MgSiN2 (space group P3m1), (11-20) surface, 7.8 Å film by DFT (PBE) → surface energy γ 0.88 J m-2
rhombohedral InGaSSe (space group R3m), two-dimensional (2D) nanosheet, 2 layers by rSCAN (remark: doubtful) → conduction band minimum below the vacuum level 4.56 eV
Ni2PClBr2 (space group Pmm2), sheet, 1 layer by DFT-LDA → density of states within about 0.2 eV of the Fermi energy 0.437 states/eV per atom, near-EF spin polarization -7.78 %, largest single-site spin moment (m_max) 0.716 μ_B
Ru, (10-10) film, about 7 Å thick by DFT (PBE) → density of states within about 0.2 eV of the Fermi energy 1.478 states/eV per atom
tetragonal LaCuOS (space group P4/nmm) by RPBE (remark: doubtful: it includes the strain energy of another functional's geometry) → formation enthalpy -1.95 eV/atom
tetragonal Pd6ZnAl (space group P4/mmm) by PET-OMat-S (machine-learned potential) → volume per atom 14.9 Å³/atom
hexagonal Hf5Ga3 (space group P63/mcm), neutral Ga vacancy (V_Ga), 32-atom cell, Ga-rich by MACE-MPA-0 (machine-learned potential) → energy of formation 2.99 eV
Fe, (110)-oriented film, about 8 Å thick, with Ni for the outermost Fe by DFT (PBE) → magnetization M 1.64 μB per atom
rhombohedral BiSb (space group R3m), (11-20) facet, 11.1 Å film by rSCAN → ionization potential (IP) 4.52 eV
monoclinic Ta2VC3 (space group C2/c) by DFT (PBEsol) → volume per atom 10.3 Å³/atom
monoclinic NaLiC2 (space group C2) by HSE06@PBE → calculated maximum gap around the Fermi energy 4.631 eV, calculated HOMO-LUMO gap 4.631 eV
monoclinic WMoSe4 (space group Cm), two-dimensional (2D) nanosheet, 1 layer by HSE06@PBE → conduction band minimum below the vacuum level 3.37 eV
Ga6P3SbAs2 (space group C2) by PBE0 → calculated Eg 1.94 eV
tetragonal AgGaS2, (110) facet, 4.1 Å film by rSCAN → conduction band minimum below the vacuum level 3.87 eV
cubic Co3NiFe4 (space group Im-3m), neutral Fe-on-Ni antisite (Fe_Ni), 32-atom cell by DFT (PBE) → average nearest-neighbor outward relaxation at the defect site -0.014 Å, maximum change in position of a host atom 0.020 Å
trigonal B2NP (space group P3m1) by DFT (PBE) → volume per atom 8.9 Å³/atom
orthorhombic ScS (space group Immm), under -0.75% of biaxial strain in the (110) plane by DFT (PBEsol) → density of states within about 0.4 eV of the Fermi energy 0.500 states/eV per atom
Pt4SeS7, two-dimensional (2D) nanosheet by DFT (PBE) (remark: doubtful) → ionization potential (IP) 6.32 eV
YPtZn (space group I4mm), (110) surface, 12.4 Å film by revPBE → work function 3.40 eV
BaSr3Al2Nb2O12 (space group I4mm) by r2SCAN meta-GGA → formation enthalpy -3.22 eV/atom
MnCoSi (space group Pnma), (001) surface, 10.2 Å film by DFT (PBEsol) → density of states within about 0.2 eV of the Fermi energy 0.826 states/eV per atom, near-EF spin polarization -42.97 %, largest single-site spin moment (m_max) 3.271 μ_B
rhombohedral MgIn2Se4 (space group R-3m), two-dimensional (2D) nanosheet, 1 layer by vdW-DF-cx → conduction band minimum below the vacuum level 4.45 eV
tetragonal NaYBi (space group I4/mmm), (100) facet, 9.0 Å film by DFT (PBE) → density of states within about 0.2 eV of the Fermi energy 0.846 states/eV per atom
orthorhombic WMoN2 (space group Pmc21), neutral N vacancy (V_N) (next to 4 Mo and 2 W), 32-atom cell by r2SCAN meta-GGA → density of states within about 0.4 eV of the Fermi energy 0.376 states/eV per atom